Simulation summary

formula; space group; functional; result
NbTi3Si2Ge2; Pmmm, no. 47; LDA; volume 15.0 Å³/atom
BaPbTi2O6; R3m; PBEsol; ΔEf -2.80 eV per atom